According to transition-state theory on r2SCAN+rVV10, the reaction Mo(MeCp)(CO)2(NO) → Mo(MeCp)(CO)(NO)* + CO (Mo(MeCp)(CO)2(NO) = dicarbonyl(methylcyclopentadienyl)(nitrosyl)molybdenum) on amorphous Si3N4 surface with 4.3 NH2 nm⁻² and 4.3 NH nm⁻² (in-plane cell area 1.16 nm², pressure of the gas 10 Pa) (remark: this method missed its lab check on sticking probabilities; its edge-sharing tetrahedra may be unusually reactive; one patch of a glass that a learned potential made; the slab has a lower form) has an Arrhenius activation energy of the surface reaction starting from the adsorbed state at 250 °C of 1.26 eV, a lg(A/s⁻¹) for the forward reaction of the adsorbed reactant, T = 250 °C of 12.5, a log10(k/s⁻¹) from the adsorbed state at 250 °C of 0.4, a log10 kr (reverse reaction, kr in s⁻¹) at 250 °C of 7.3 and a log10 of the reactive sticking coefficient at 250 °C of -10.3. At the transition-state theory on ωB97M-V//r2SCAN+rVV10 level, the reaction O-H* + InCp → O-In* + CpH (InCp = (cyclopentadienyl)indium) on amorphous Al2O3 with 7.2 OH per nm² (1.11 nm² cell, gas at 10 Pa) (remark: r2SCAN+rVV10 missed its lab check on sticking probabilities; one patch of a glass that a learned potential made; the adsorbed molecule has a nearly broken bond; the slab has a lower form) shows an Arrhenius activation energy of the surface reaction starting from the adsorbed state at 250 °C of 0.94 eV and a log10(k/s⁻¹) from the adsorbed state at 250 °C of 4.1. At the transition-state theory on rev-vdW-DF2//r2SCAN+rVV10 level, the reaction HfCp(NMe2)3 → C11H22HfN3* + H* (by C-H scission; HfCp(NMe2)3 = (cyclopentadienyl)tris(dimethylamido)hafnium) at a full inhibitor layer of hexanethiol (bound by HexSH → C6H13S* + ½ H2; 5.7 per nm²), less one molecule per cell, on bare Ru(0001) (1.57 nm² cell, gas at 10 Pa) (remark: not checked against measurements; from a constrained structure, not a true saddle; with estimated vibrations) shows an Arrhenius activation energy of the surface reaction starting from the adsorbed state at 250 °C of 5.09 eV, a log10(k/s⁻¹) from the adsorbed state at 250 °C of -40.7 and a log10 of the reactive sticking coefficient at 250 °C of -54.7. At the transition-state theory on optB88-vdW//r2SCAN+rVV10 level, the reaction O-H* + Mo(PhEt)2 → O-Mo(PhEt)(PhEt·H)* (Mo(PhEt)2 = bis(ethylbenzene)molybdenum) at a full inhibitor layer of bis(dimethylamino)dimethylsilane (bound by SiMe2(NMe2)2 + H* → SiC4H12N* + C2H7N; 2.1 per nm²), less one molecule per cell, on a-SiO2 with an OH site density of 4.1 sites/nm² (in-plane cell area 1.45 nm², pressure of the gas 10 Pa) (remark: not checked against measurements; a lower path may exist; a spectator ligand has slipped on or left its metal; an unconfirmed saddle; one patch of a glass that a learned potential made; the reference layer relaxed to a lower form; the slab has a lower form; with estimated vibrations) shows an Arrhenius activation energy of the surface reaction starting from the adsorbed state at 250 °C of 2.45 eV, a log10(k/s⁻¹) from the adsorbed state at 250 °C of -10.9, a log10 kr (reverse reaction, kr in s⁻¹) at 250 °C of -2.4 and a log10 of the reactive sticking coefficient at 250 °C of -18.2. According to transition-state theory on optB88-vdW//r2SCAN+rVV10, the reaction Mo(NtBu)2(NMe2)2 → Mo(NtBu)(NMe2)2* + NtBu* (Mo(NtBu)2(NMe2)2 = bis(tert-butylimido)bis(dimethylamido)molybdenum) at a full inhibitor layer of acetic acid (bound by AcOH → C2H3O* + O* + ½ H2; 3.9 per nm²), less one molecule per cell, on clean molybdenum (110) surface (in-plane cell area 1.54 nm², pressure of the gas 10 Pa) (remark: not checked against measurements; from a constrained structure, not a true saddle; the inhibitors move aside, over an unknown barrier; with estimated vibrations) has an Arrhenius activation energy of the surface reaction starting from the adsorbed state at 250 °C of 1.76 eV, a log10(k/s⁻¹) from the adsorbed state at 250 °C of -7.4, a log10 kr (reverse reaction, kr in s⁻¹) at 250 °C of -5.3 and a log10 of the reactive sticking coefficient at 250 °C of -14.3. According to transition-state theory on r2SCAN+rVV10, the reaction O-H* + HfCp(NMe2)3 → O-Hf(C5H5)(NMe2)2* + HNMe2 (HfCp(NMe2)3 = (cyclopentadienyl)tris(dimethylamido)hafnium) at a full inhibitor layer of CF3COOH (bound by CF3COOH + OH* → C2O2F3* + H2O; 4.2 per nm²) on a-HfO2 with an OH site density of 6.7 sites/nm² (in-plane cell area 1.19 nm², pressure of the gas 10 Pa) (remark: not checked against measurements; an unconfirmed saddle; one patch of a glass that a learned potential made; with estimated vibrations) has an Arrhenius activation energy of the surface reaction starting from the adsorbed state at 250 °C of 1.70 eV, a lg(A/s⁻¹) for the forward reaction of the adsorbed reactant, T = 250 °C of 10.6, a log10(k/s⁻¹) from the adsorbed state at 250 °C of -5.8 and a log10 of the reactive sticking coefficient at 250 °C of -18.7. According to transition-state theory on optB88-vdW//r2SCAN+rVV10, the reaction AlMe3 → C3H8Al* + H* (by C-H scission; AlMe3 = trimethylaluminium) at a full inhibitor layer of butanethiol (bound by BuSH → C4H9* + S* + ½ H2; 2.7 per nm²) on clean tungsten (110) surface (in-plane cell area 1.48 nm², pressure of the gas 10 Pa) (remark: not checked against measurements; the inhibitors move aside, over an unknown barrier; with estimated vibrations) has an Arrhenius activation energy of the surface reaction starting from the adsorbed state at 250 °C of 1.37 eV, a log10(k/s⁻¹) from the adsorbed state at 250 °C of -0.1 and a log10 of the reactive sticking coefficient at 250 °C of -9.4. According to transition-state theory on r2SCAN+rVV10, the reaction Hf(MeCp)2Me(OMe) → Hf(MeCp)2(OMe)* + Me* (Hf(MeCp)2Me(OMe) = methoxo(methyl)bis(methylcyclopentadienyl)hafnium) on clean copper (111) surface (in-plane cell area 1.48 nm², pressure of the gas 10 Pa) (remark: this method missed its lab check on sticking probabilities; from a constrained structure, not a true saddle; with estimated vibrations) has an Arrhenius activation energy of the surface reaction starting from the adsorbed state at 250 °C of 0.47 eV, a lg(A/s⁻¹) for the forward reaction of the adsorbed reactant, T = 250 °C of 10.9, a log10(k/s⁻¹) from the adsorbed state at 250 °C of 6.4, a log10 kr (reverse reaction, kr in s⁻¹) at 250 °C of 7.1 and a log₁₀ of the forward reaction rate per surface site (s⁻¹) at 250 °C, back reaction ignored of 3.2. According to transition-state theory on rev-vdW-DF2//r2SCAN+rVV10, the reaction APTES → Si(OEt)2(C3H8N)* + OEt* (APTES = (3-aminopropyl)triethoxysilane) on clean (100) surface of TiN (in-plane cell area 1.16 nm², pressure of the gas 10 Pa) (remark: this method missed its lab check on sticking probabilities; crowded by its periodic images) has an Arrhenius activation energy of the surface reaction starting from the adsorbed state at 250 °C of 0.76 eV, a log10(k/s⁻¹) from the adsorbed state at 250 °C of 7.2 and a log₁₀ of the forward reaction rate per surface site (s⁻¹) at 250 °C, back reaction ignored of 4.2.